Calculated properties

1. Cs3Ca2I7 (cesium calcium iodide) in I4/mmm, tetragonal: r2SCAN+rVV10 field gradient Vzz (Ca) -0.37 ×10²¹ V/m², field gradient's asymmetry (Ca) 0.00, quadrupole coupling size (Ca) 0.367 MHz, highest NQR line (Ca) 0.079 MHz
2. EuY2Se4 (europium yttrium selenide) in Pnma, orthorhombic: r2SCAN+rVV10 energy above hull 0.0 meV/atom, cohesive energy 5.39 eV/atom, density 5.68 g/cm³